Crystal; Space group; System; Theory; Remark; Result
hydroxylated MgO(111), with 13.1 bridging OH per nm²; -; "band of the antisymmetric Si-C stretch of CH3 bonded to Si (mixed with the rock of CH3 bonded to Si; one mode per cell) at the reacting site after the step O-H* + SiMe3(NMe2) → O-SiMe3* + HNMe2, 0.9 nm² surface cell"; DFT (PBEsol); "not checked against measurements; the product may have lower forms"; infrared intensity I⊥ (per cell, field perpendicular to the surface plane) 0.0 km/mol
isolated neutral Si–Zn atom pair; -; lowest electronic state found, unrestricted calculation; scalar-relativistic r2SCAN; -; "⟨S²⟩(R = 1.1 Å) 2.01; ⟨S²⟩(R = 1.2 Å) 2.01; ⟨S²⟩(R = 1.3 Å) 2.01; ⟨S²⟩(R = 1.4 Å) 2.01; ⟨S²⟩(R = 1.5 Å) 2.01; ⟨S²⟩(R = 1.6 Å) 2.01"
hexafluoroacetylacetone (enol) adsorbed on bare amorphous InGaZnO4; -; coverage 0.86 per nm², reacted: split into C5HO2F6 (on In and Zn) and H (on O), 1 O-H bond opened; HSE06-D3//r2SCAN+rVV10; "not checked against measurements; one small patch, and a learned potential made the glass; other products may be lower"; reactive chemisorption energy, gas-phase reference (negative = exothermic) -2.34 eV
Ni2Si (dinickel silicide); Pnma, #62; (101) surface, outer planes as cut: Si/Ni/Ni/Ni at depths of 0.0/0.2/0.3/0.7 Å, axes: 5.0 × 3.7 × 7.0 Å; RPBE//rev-vdW-DF2; not checked against measurements; specific surface energy (at mid-range chemical potentials) 1.7 J/m^2
surface decomposition of OSiO* to SiO* + O* on the Al termination of θ-CuAl2(001); -; -; harmonic transition-state theory on optB88-vdW//rev-vdW-DF2; the same calculation in rev-vdW-DF2 missed its lab check on barriers; log10 of the backward rate constant in site⁻¹ s⁻¹ at 300 °C and unit coverages 6.6
HfO2 in the polar orthorhombic phase (space group Pca2_1, No. 29) with uncompensated V_O on 3.12% of O sites; -; (001) film, biaxial misfit strain 0%, Hf32O62 computational cell; r2SCAN+rVV10; -; "volume per cation 32.95 Å³; mean polar displacement of the anions from their fluorite sites 0.302 angstrom; (σxx + σyy)/2 with z along the plane normal, tensile positive 0.0 GPa"
amorphous In-Ga-O with In:Ga = 1:2; -; "Ga atom (bonded to 5 O; 3.96 Å from the defect) at an O vacancy holding two H (charge +2; as one H on metal and a hydroxyl; the missing O was bonded to 4 Ga; nearest metals Ga at 1.8 Å, Ga at 2.0 Å, Ga at 2.2 Å, Ga at 2.2 Å and Ga at 3.3 Å)"; DFT (r2SCAN); "such values missed their lab check; a learned potential made the glass; the sign means little, as η is near 1"; "⁷¹Ga C_Q 22.9 MHz; quadrupolar asymmetry 0.91"
Σ3 (111)[1-10] symmetric tilt grain boundary in bcc Mo; -; tension ⊥ GB, T = 0 K, fixed lateral cell, 30-site bicrystal, min. width 4.5 Å, GB–GB distance 14 Å, E_cut 520 eV, ε vs. clean bicrystal length, tension > 0; RPBE; not fully relaxed; "stress along the loading direction at 21.75% strain 22.4 GPa; stress along the loading direction at 22.5% strain 23.7 GPa; stress along the loading direction at 24% strain 23.7 GPa"
SiCl2N(C(CH3)(NCH(CH3)2))(CH(CH3)2) adsorbed on a NiSi2(111) slab terminated by Si atoms; -; -; r2SCAN+rVV10//rev-vdW-DF2; the same calculation in rev-vdW-DF2 missed its lab check; E_form relative to CH4, NH3, SiH4, HCl and H2 gases 4.24 eV
zinc-blende GaP; F-43m; N on P's site next to a vacancy of P, in its lowest form at each charge; hybrid DFT (HSE06); not checked against measurements; "P_min (q = -1, EF at VBM), lowest principal value of the elastic dipole tensor Pij (P > 0 for expansion) -28.6 eV; middle of the three eigenvalues of the elastic dipole P, charge state q = -1, Fermi level pinned at the VBM, P > 0 for expansion -27.2 eV; most positive principal value of the elastic dipole tensor for charge state -1, Fermi level pinned at the VBM (positive for an expansive defect) -11.8 eV"
clean α-Al2O3(0001) surface; -; "I atom (in I3Si; bonded to Si) of reacted SiI4 (split into I3Si (on Al and O) and I (on Al)), θ = 0.73 nm⁻²"; HSE06 ΔSCF on r2SCAN+rVV10 geometries; "its lab check passed, but had no case like this; other products may be lower"; I 3d5/2 XPS peak position on a binding-energy scale zeroed at the adsorbate-free surface's vacuum level and calibrated with one measured line 625.79 eV
a-In–Ga–Zn–O with cation ratio In:Ga:Zn = 1:1:2; -; "O atom (bonded to 1 Ga and 3 Zn; 3.68 Å from the defect) at an O vacancy holding two H (charge 0; as two H on metals; the missing O was bonded to 1 In, 1 Ga and 2 Zn; nearest metals In at 1.9 Å, Zn at 2.4 Å, Zn at 2.4 Å, Ga at 2.7 Å and Zn at 3.4 Å)"; DFT (r2SCAN); "such values missed their lab check; a learned potential made the glass; includes a lasting rearrangement of the glass"; "C_Q(¹⁷O) -2.24 MHz; quadrupolar asymmetry 0.59"
80° (1 0 1)/(1 -1 0) asymmetric grain boundary in MnP-type NiSi; -; -; DFT (r2SCAN); not checked against measurements; GB energy 1.11 J/m^2
F adatom on Ag(111); -; -; transition-state theory on PBEsol with r2SCAN+rVV10's prefactor; "the same calculation in r2SCAN+rVV10 missed its lab check on barriers; only a scale, as the barrier is under 3 kT"; "rate constant k_hop(250 °C) per path, easiest direction 2.8e+11 s⁻¹; rate constant k_hop(400 °C) per path, easiest direction 5e+11 s⁻¹"
wurtzite-structure GaN containing 16.7 at.% magnesium and 16.7 at.% hafnium relative to total cations; -; zero pressure, one Ga32Mg8Hf8N48 SQS; DFT-LDA; the same calculation in r2SCAN+rVV10 missed its lab check; "in-plane optical dielectric constant (perpendicular to c) 5.97; high-frequency relative permittivity ε∞ along c 6.19"
AlCl3 on Ir(111); -; -; rev-vdW-DF2; this method missed its lab check on binding energies; "Gibbs adsorption energy within the harmonic approximation at 200 °C and 10 Pa -0.78 eV; Gibbs adsorption energy within the harmonic approximation at 300 °C and 10 Pa -0.52 eV; Gibbs adsorption energy within the harmonic approximation at 400 °C and 10 Pa -0.27 eV"
*C2H5 + *O → *CH3CH + *OH on Co(0001); -; -; r2SCAN+rVV10//rev-vdW-DF2; the same calculation in rev-vdW-DF2 missed its lab check; activation barrier from reactants adsorbed at infinite separation 1.24 eV
sphalerite zinc selenide; -; hafnium incorporated on the zinc sublattice (HfZn), optimal growth conditions for doping, Hf at -1.25 eV and Zn at 0 eV on a chemical-potential scale where the pure elements are 0; r2SCAN with HSE06 band edges + a polaron self-interaction correction; not checked against measurements; formation energy E_f of the defect with charge +1 for a Fermi level at the top of the valence band 0.54 eV
the reaction Rh(acac)(cod)* + O* → Rh(acac)* + cyclo[CH(O)CH2CH2CHCHCH2CH2CH]* on Rh(211); -; acac: acetylacetonate, cod: 1,5-cyclooctadiene; harmonic transition-state theory on r2SCAN+rVV10//rev-vdW-DF2; "the same calculation in rev-vdW-DF2 missed its lab check on barriers; the saddle is only one stage's, and another may be higher; a much lower path may exist; DFT didn't follow the whole path; the slab's lower magnetic state isn't used"; "log10 of the forward rate constant in s⁻¹ at 200 °C, per site at unit coverages -16.9; log10 of the forward rate constant in s⁻¹ at 300 °C, per site at unit coverages -11.8; log10 of the forward rate constant in s⁻¹ at 400 °C, per site at unit coverages -8.2; log10 of the backward rate constant in site⁻¹ s⁻¹ at 300 °C and unit coverages -16.1"
L21 Ni2NbAl; -; -; LAK; "not checked against measurements; the lattice has imaginary phonons at 295 K in one or more functionals"; "Sharvin conductance per unit area through the (001) plane 0.565 ×10¹⁵ S/m²; Sharvin conductance per unit area through the (110) plane 0.594 ×10¹⁵ S/m²; Sharvin conductance per unit area through the (111) plane 0.620 ×10¹⁵ S/m²; orientation-averaged ballistic conductance per unit area 0.597 ×10¹⁵ S/m²"
a-In–Ga–Zn–O with cation ratio In:Ga:Zn = 1:3:2; -; "O atom (bonded to 1 In and 2 Ga; 3.65 Å from the defect) at interstitial H (charge +1; as a hydroxyl; nearest metals Ga at 2.5 Å, Zn at 2.7 Å, In at 2.8 Å, Ga at 3.4 Å and Ga at 3.4 Å)"; DFT (r2SCAN); "such values missed their lab check; a learned potential made the glass"; "C_Q(¹⁷O) 6.06 MHz; quadrupolar asymmetry 0.26"
amorphous In2O3; -; "In atom (bonded to 6 O; 3.44 Å from the defect) at interstitial H (charge -1; as H on metal; nearest metals In at 1.9 Å, In at 1.9 Å, In at 2.7 Å, In at 2.7 Å and In at 3.4 Å)"; DFT (r2SCAN); "such values missed their lab check, which had only other elements; a learned potential made the glass; usually not the lowest form at this charge; includes a lasting rearrangement of the glass"; "C_Q(¹¹⁵In) -145 MHz; quadrupolar asymmetry 0.75"
lone Al adatom at a B-type step edge on the Al(111) surface; -; -; transition-state theory on r2SCAN+rVV10; this method missed its lab check on barriers; "terrace diffusion hop rate per path at 25 °C 7.6e+10 s⁻¹; terrace diffusion hop rate per path at 100 °C 1.7e+11 s⁻¹"
scandium-doped Hf0.5Zr0.5O2, monoclinic P21/c polymorph, 6.25% cation-site substitution, 1.56% of O sites vacant as compensation; -; in-plane lattice fixed to the polar phase's (001) plane at +2% biaxial strain, most stable orientation of this phase, one Hf15Zr15Sc2O63 special quasirandom structure; DFT (PBEsol); not checked against measurements; relative energy with respect to the ferroelectric Pca2_1 film -86.6 meV per formula unit